Simulation summary

| Formula | Space group | System | Method | Remark | Result |
|---|---|---|---|---|---|
| NiCuAl$_2$ intermetallic | Fm$\bar{3}$m, No. 225 | (110) facet, film thickness 10.3 Å | DFT-LDA | - | density of states N(E) averaged over approximately E$_F$ ± 0.2 eV 0.359 states/eV per atom |
| Ag$_2$Al intermetallic | Cm, No. 8 | (010) facet, film thickness 5.8 Å | HISS | doubtful | density of states N(E) averaged over approximately E$_F$ ± 0.2 eV 0.211 states/eV per atom |
| Fe$_2$CoNi intermetallic | R3m, No. 160 | (11$\bar{2}$0) facet, film thickness 3.7 Å | DFT-LDA | - | density of states N(E) averaged over approximately E$_F$ ± 0.2 eV 1.386 states/eV per atom; spin polarization near the Fermi level -73.63 %; highest spin moment of any atom 2.989 μB |
| Ba$_2$PtAl intermetallic | R3m, No. 160 | (11$\bar{2}$0) facet, film thickness 4.4 Å | hybrid DFT (HSE06) | doubtful | density of states N(E) averaged over approximately E$_F$ ± 0.2 eV 0.375 states/eV per atom |
| NiS$_2$ (nickel disulphide) | Pnnm, No. 58 | (100) facet, film thickness 9.0 Å | hybrid DFT (HSE06) | - | density of states N(E) averaged over approximately E$_F$ ± 0.2 eV 0.582 states/eV per atom |
| RhPd$_4$Ni$_4$ intermetallic | I4/mmm, No. 139 | (110) facet, film thickness 22.4 Å | DFT (r2SCAN) | - | density of states N(E) averaged over approximately E$_F$ ± 0.2 eV 0.981 states/eV per atom; spin polarization near the Fermi level -71.99 %; highest spin moment of any atom 1.097 μB |
| PdAuIn2 | P4/mmm | (110) surface, 9.4 Å film | DFT (PBEsol) | - | density of states N(E) averaged over approximately E$_F$ ± 0.2 eV 0.378 states/eV per atom |
| Sr$_6$RhGa$_2$ intermetallic | P$\bar{6}$2m, No. 189 | - | hybrid DFT (HSE06) | - | density of states N(E) averaged over approximately E$_F$ ± 0.2 eV 0.437 states/eV per atom |
| Ni3AuBi8 | R-3 | (0001) surface, 3.7 Å film | WC | doubtful | density of states N(E) averaged over approximately E$_F$ ± 0.2 eV 0.535 states/eV per atom |
| Fe$_3$Ga$_2$ intermetallic | R$\bar{3}$m, No. 166 | (10$\bar{1}$1) facet, film thickness 6.7 Å | DFT (PBEsol) | - | density of states N(E) averaged over approximately E$_F$ ± 0.2 eV 0.823 states/eV per atom; spin polarization near the Fermi level -36.63 %; highest spin moment of any atom 2.736 μB |
| niobium tungsten silicide Nb$_4$WSi$_3$ | I4/mcm, No. 140 | (101) facet, film thickness 11.2 Å | DFT (PBEsol) | - | density of states N(E) averaged over approximately E$_F$ ± 0.2 eV 0.540 states/eV per atom |
| Ti$_3$Pd$_2$ intermetallic | P4/mmm, No. 123 | - | DFT (r2SCAN) | - | density of states N(E) averaged over approximately E$_F$ ± 0.2 eV 0.944 states/eV per atom; spin polarization near the Fermi level 9.47 %; highest spin moment of any atom 0.617 μB |
| Y$_3$ScIr$_4$ intermetallic | P4/mmm, No. 123 | (110) facet, film thickness 11.6 Å | hybrid DFT (HSE06) | doubtful | density of states N(E) averaged over approximately E$_F$ ± 0.2 eV 0.666 states/eV per atom |
| iridium zinc germanide IrZn$_2$Ge | P6$_3$/mmc, No. 194 | (0001) facet, film thickness 8.2 Å | hybrid DFT (HSE06) | - | density of states N(E) averaged over approximately E$_F$ ± 0.2 eV 0.195 states/eV per atom |
| Hf6AlN | R-3 | - | DFT (r2SCAN) | - | density of states N(E) averaged over approximately E$_F$ ± 0.2 eV 0.733 states/eV per atom |
| TiRuRhIn intermetallic | F$\bar{4}$3m, No. 216 | (110) facet, film thickness 6.6 Å | DFT (r2SCAN) | - | density of states N(E) averaged over approximately E$_F$ ± 0.2 eV 0.662 states/eV per atom |
| CoPd$_2$ intermetallic | Immm, No. 71 | (001) facet, film thickness 12.1 Å | DFT (PBEsol) | - | density of states N(E) averaged over approximately E$_F$ ± 0.2 eV 1.086 states/eV per atom; spin polarization near the Fermi level -74.69 %; highest spin moment of any atom 2.059 μB |
| Y$_2$CuAl$_3$ intermetallic | P3m1, No. 156 | - | DFT (r2SCAN) | - | density of states N(E) averaged over approximately E$_F$ ± 0.2 eV 0.386 states/eV per atom |
| Nb$_4$W$_3$ intermetallic | R$\bar{3}$m, No. 166 | (0001) facet, film thickness 6.5 Å | hybrid DFT (HSE06) | - | density of states N(E) averaged over approximately E$_F$ ± 0.2 eV 1.122 states/eV per atom |
| LaSb | P4/mmm | - | hybrid DFT (HSE06) | doubtful | density of states N(E) averaged over approximately E$_F$ ± 0.2 eV 0.341 states/eV per atom; Fermi velocity averaged over the Fermi surface 4.181 10⁵ m/s |
| ScAuIn intermetallic | - | (11$\bar{2}$0)-oriented film, with a thickness of about 9 Å | DFT (PBEsol) | - | density of states N(E) averaged over approximately E$_F$ ± 0.2 eV 1.059 states/eV per atom |
| Ti2BN | Cmcm | (100) surface, 7.8 Å film | DFT-LDA | - | density of states N(E) averaged over approximately E$_F$ ± 0.2 eV 0.554 states/eV per atom |
| scandium rhodium cobalt germanide Sc$_3$RhCo$_2$Ge$_3$ | Amm2, No. 38 | - | hybrid DFT (HSE06) | - | density of states N(E) averaged over approximately E$_F$ ± 0.2 eV 0.244 states/eV per atom |
| CaPtAl | P4/nmm | (100) surface, 6.3 Å film | hybrid DFT (HSE06) | doubtful | density of states N(E) averaged over approximately E$_F$ ± 0.2 eV 0.302 states/eV per atom |